Crystal & Symmetry & Functional & Elastic constant (C44) [GPa] & Elastic constant (C55) [GPa] & Elastic constant (C66) [GPa] & Elastic constant (C15) [GPa] & Elastic constant (C25) [GPa] & Elastic constant (C35) [GPa] \\
\hline
Mn3Sn(PO4)4 & Pm, #6 & r2SCAN+U & 28.9 & 46.2 & 26.6 & 1.2 & -1.6 & 12.1 \\